Calculated properties

MgCAg3 (space group Pm-3m) by PBEsol => density of states within about 0.2 eV of the Fermi energy 0.167 states/eV per atom, directionally averaged bare plasma frequency 5.328 eV, (ρλ)_avg over directions 17.61 10⁻¹⁶ Ω m²
ZrTi2MoN4 (space group R3m) by PBEsol => density of states within about 0.2 eV of the Fermi energy 0.470 states/eV per atom
PtPdSi (space group Amm2), -0.8% biaxial strain in the (001) plane by PBEsol => density of states within about 0.2 eV of the Fermi energy 0.207 states/eV per atom, E_strained − E_unstrained 1.019 meV per atom, average in-plane normal stress (+ tensile, − compressive) -1.433 GPa
orthorhombic TaWO4 (space group Cmmm, #65) by LAK => density of states within about 0.2 eV of the Fermi energy 0.388 states/eV per atom
orthorhombic IrAgCuIn (space group Pmmm, #47), -2.25% biaxial strain in the (001) plane, other dimensions held by r2SCAN => density of states within about 0.2 eV of the Fermi energy 0.239 states/eV per atom, average Fermi velocity 7.501 10⁵ m/s, E_strained − E_unstrained 21.22 meV per atom, average in-plane normal stress (+ tensile, − compressive) -9.971 GPa
A15 V3Si (space group Pm-3n) by PBE (remark: doubtful: the average over energy may be far from the value at the Fermi level itself, and can even change the other way) => density of states within about 0.2 eV of the Fermi energy 1.517 states/eV per atom
tetragonal CeZnCuO4 (space group I4mm, #107), on the lattice of CeCdCuO4 by r2SCAN => density of states within about 0.2 eV of the Fermi energy 0.149 states/eV per atom
AuAlNCl (space group R3m) by PBE+D3(BJ) => density of states within about 0.2 eV of the Fermi energy 0.524 states/eV per atom, average Fermi velocity 2.066 10⁵ m/s